Simulation summary

## α-cristobalite SiO2(101) with 4.9 single silanols per nm², band of the O-H stretch of hydrogen-bonded OH bonded to Hf (one mode per cell) at the reacting site before the step O-Hf(C5H5)(NMe2)(OH)* + H2O → O-Hf(C5H5)(OH)2* + HNMe2 (earlier: HfCp(NMe2)3 binds at O-H and loses NMe2 as HNMe2, then H2O replaces the grafted group's NMe2 with OH, releasing HNMe2), 1.6 nm² cell
DFT (PBEsol) results
remark: not checked against measurements
IR intensity per cell with the field normal to the surface: 96 km/mol